{"formula": "AlGaAs2", "sg": "F-43m", "xc": "LDA", "remark": "doubtful: it includes the strain energy of another functional's geometry", "E − E(P-4m2 ordering) [meV atom⁻¹]": -1.177}